Simulation summary

DFT (r2SCAN) predicts that Fe6Ni2Pt [C2/m] has a log moment slope with log volume of 0.46 and a hydrostatic bulk modulus of 191 GPa.